Calculated properties

According to harmonic transition-state theory on r2SCAN+rVV10//rev-vdW-DF2, the elementary step cyclo[C(CC)CCC(CH)CHCH]* → cyclo[C(C)CCC(CC)CHCH]* + H* on the Ru(10-15) surface (remark: the same calculation in rev-vdW-DF2 missed its lab check on barriers) has a log10(k_1/s⁻¹), forward step, T = 200 °C of 6.0, a log10(k_1/s⁻¹), forward step, T = 300 °C of 7.3, a log10(k_1/s⁻¹), forward step, T = 400 °C of 8.2 and a common logarithm of the rate constant of the back reaction in s⁻¹ per site, at 300 °C and unit coverages of 6.9.